First-principles data

| Crystal | Symmetry | System | Method | Remark | ω$_{max}$(Γ) [1/cm] |
|---|---|---|---|---|---|
| Ga2InAs2Sb | P3m1 | - | PET-OMAD-S (machine-learned potential) | without LO-TO splitting | 248 |
| In$_2$PAs | No. 166 | - | GFN1-xTB (tight binding) | without LO-TO splitting | 375 |
| Ti$_6$CoPt intermetallic | No. 139 | - | PET-OMat-S (machine-learned potential) | without LO-TO splitting | 278 |
| C7H10O5 | P1 | at 1 GPa | MACE-MPA-0+D3(BJ) (machine-learned potential) | without LO-TO splitting | 3249 |
| Hf$_4$CAs | No. 109 | - | SevenNet-0 (machine-learned potential) | without LO-TO splitting | 581 |
| Hf$_4$Zn$_2$Sn$_5$ intermetallic | No. 10 | - | SevenNet-l3i5 (machine-learned potential) | without LO-TO splitting | 227 |
| Ti$_4$MgSiC$_2$ | No. 187 | - | HSE06 | without LO-TO splitting | 652 |
| PuIn$_2$ intermetallic | No. 191 | - | SevenNet-l3i5 (machine-learned potential) | not the ground state; without LO-TO splitting | 179 |
| HfTi$_3$CrC$_5$ (hafnium titanium chromium carbide) | No. 160 | - | PET-OMat-S (machine-learned potential) | without LO-TO splitting | 704 |
| Co$_4$CuAl$_3$ intermetallic | No. 166 | - | SevenNet-l3i5 (machine-learned potential) | without LO-TO splitting | 350 |
| ZnLuAlSeTe3 | P1 | - | MACE-MPA-0 (machine-learned potential) | without LO-TO splitting | 300 |
| C$_4$H$_{10}$F$_4$GeS$_2$ | No. 14 | - | rVV10 | without LO-TO splitting | 3104 |
| Ag$_6$CdIn intermetallic | No. 123 | - | HSE06 | doubtful: the cells may differ in a second way, such as a distortion that only some of them made, so their differences needn't come from the stated change; without LO-TO splitting | 146 |
| NbAg$_4$ intermetallic | No. 87 | - | PET-OMat-S (machine-learned potential) | without LO-TO splitting | 172 |
| Co3CuN | Pm-3m | - | HSE06 | without LO-TO splitting | 686 |
| Pd$_2$HfGe$_2$ (palladium hafnium germanide) | No. 139 | - | SevenNet-l3i5 (machine-learned potential) | without LO-TO splitting | 330 |